* Co$_{3}$Nb$_{2}$O$_{8}$ (C2/c): PBE+U formation energy -2.2 eV per atom
* BN (P$\bar{6}$m2), input structure in space group P$\bar{6}$m2: rev-vdW-DF2 formation energy -1.4 eV per atom [measured: BN (hexagonal, P63/mmc): formation enthalpy = -252.5 kJ/mol (298 K)]
* Br$_{6}$Cs$_{3}$P (Fm$\bar{3}$m): SevenNet-0 (machine-learned potential) formation energy -1.2 eV per atom
* BaKNbO$_{6}$Zr (F$\bar{4}$3m): DFT-PBEsol formation energy -3.0 eV per atom
* fcc CrH$_{2}$: SevenNet-l3i5 (machine-learned potential) (remark: not the ground state) formation energy 0.0 eV per atom
* rhombohedral ordered In0.5Al0.5Bi (R-3m, rhombohedral): WC (remark: doubtful: it includes the strain energy of another functional's geometry) formation energy 0.1 eV per atom
* O$_{5}$Ta$_{2}$ (Cmmm), input structure in space group P2/m: MACE-MPA-0 (machine-learned potential) formation energy -3.0 eV per atom [measured: O5Ta2 (phase not stated): formation enthalpy = -2090 kJ/mol (298 K)]
* TaSe2 (P63/mmc): DFT (LDA) (remark: doubtful: it includes the strain energy of another functional's geometry) formation energy -0.8 eV per atom